Computed values

Q: What does r2SCAN meta-GGA give for SrCa$_{3}$Au$_{4}$P$_{4}$ (No. 12)?
A: The mean Sr–neighbor distance (12 nearest neighbors) is 3.235 angstrom and the mean Ca–neighbor distance (12 nearest neighbors) is 3.179 angstrom.